First-principles data

Q: What does PBE give for Heusler Ni2TiGa (space group Fm-3m)?
A: The mass density is 7.62 g/cc, the energy above the lowest-energy combination of other phases is -36 meV atom⁻¹, the cohesive energy is 4.90 eV/atom and the DOS(EF) is 0.91 per eV per atom.

Q: What does r2SCAN+D4 give for HS2O3Cl3 (space group No. 1)?
A: The mass density is 2.06 g/cc and the energy above the lowest-energy combination of other phases is 232 meV atom⁻¹.

Task: estimate the r2SCAN result for Sc2Mn3Rh (space group No. 194).
Answer: mass density 5.99 g/cc, cohesive energy 4.25 eV/atom and DOS(EF) 0.743 per eV per atom

In experiments on CsMoO2F3 (phase not stated), the density is 4.19 g/cm³ (powder, direct density measurement).
Q: What does r2SCAN give for CsMoO2F3 (space group No. 74)?
A: The mass density is 4.11 g/cc and the cohesive energy is 4.80 eV/atom.